Formula; Symmetry; System; Theory; E_g (DMFT, paramagnetic) [eV]; Effective mass enhancement from dynamical mean-field theory; Electronic specific heat coefficient γ per formula unit from dynamical mean-field theory [mJ/(mol K²)]; Maximum persistent local moment μ_loc (one Cartesian component, paramagnetic DMFT) [μ_B]; Highest DMFT-calculated instantaneous local moment along the quantization axis [μ_B]
VFeAs2; Pmn21, no. 31; double counting: fixed, kelvin: 600; PBEsol+DMFT at 600 K with a fixed double counting, paramagnetic; 0.0; 2.3; 29.2; 1.2; 2.04